Simulation summary

DFT-PBE predicts that a (100)-oriented film of dimanganese arsenide (Mn2As) (thickness ≈ 7 Å, Fe substituted for the outermost Mn) has an electron work function of 4.3 eV.